Simulation summary

* film of amorphous Sc2O3 on GaN: r²SCAN with hybrid band edges (remark: a learned potential made the glass; this method failed a lab check: barrier for electrons) conduction band step from the semiconductor to the insulator 1.55 eV; vs experiment: the interface of GaN with Sc2O3: conduction band offset = 2.1 eV (Sc2O3's edge is the higher, plasma-enhanced MBE film, XPS)